r²SCAN ΔSCF gives an O atom (neighbours Ga at 1.81 Å (which has 4 O), Ga at 1.84 Å (4 O), Zn at 2.12 Å (5 O); 2.68 Å from the defect) at an O vacancy holding one H (charge +1; as H on metal; the missing O was bonded to 3 Ga; nearest metals Ga at 2.0 Å, Ga at 2.4 Å, Ga at 2.5 Å, Ga at 3.1 Å and Zn at 3.5 Å) in amorphous oxide of Ga and Zn in the atomic ratio 5:1 (remark: not checked against measurements; a learned potential made the glass; without the cell's charged background, about 0.2 eV higher per unit of positive charge) a core-level O 1s binding-energy shift (relative to its element's mean in the defect-free film) of -0.18 eV. PBEsol ΔSCF on r²SCAN+rVV10 geometries gives an O atom (in a molecule with no bond to the surface; bonded to H and C; accepting 2 H bonds from O, donating an H bond to O) of intact adsorbed BuOH on α-cristobalite SiO2(101) with 4.9 single silanols per nm² (coverage 0.61 per nm²) (remark: not checked against measurements) a core-level O 1s binding-energy shift (relative to O bonded to H and C in gaseous BuOH) of 0.11 eV. r²SCAN ΔSCF predicts that an O atom (neighbours Zn at 1.96 Å (which has 4 O), Zn at 2.03 Å (4 O), In at 2.08 Å (3 O), Zn at 2.22 Å (5 O); 3.09 Å from the defect) at an O vacancy holding one H (charge +1; as H on metal; the missing O was bonded to 1 In, 1 Ga and 1 Zn; nearest metals In at 2.0 Å, Zn at 2.0 Å, Ga at 3.4 Å, In at 3.6 Å and Zn at 4.1 Å) in InGaZnO4 in a low-density amorphous state at 4.75 g/cm³ (remark: not checked against measurements; a learned potential made the glass; without the cell's charged background, about 0.2 eV higher per unit of positive charge) has a core-level O 1s binding-energy shift (relative to its element's mean in the defect-free film) of 0.28 eV. r²SCAN ΔSCF predicts that an O atom (neighbours Ga at 1.91 Å (which has 4 O), In at 2.14 Å (5 O), In at 2.14 Å (5 O); 2.58 Å from the defect) at an O vacancy (charge +2; the missing O was bonded to 3 In; nearest metals In at 2.1 Å, In at 2.2 Å, In at 2.6 Å, In at 2.7 Å and Zn at 3.6 Å) in non-crystalline In–Ga–Zn oxide with [In]:[Ga]:[Zn] = 3:1:2 (remark: not checked against measurements; a learned potential made the glass; without the cell's charged background, about 0.2 eV higher per unit of positive charge) has a core-level O 1s binding-energy shift (relative to its element's mean in the defect-free film) of 0.69 eV.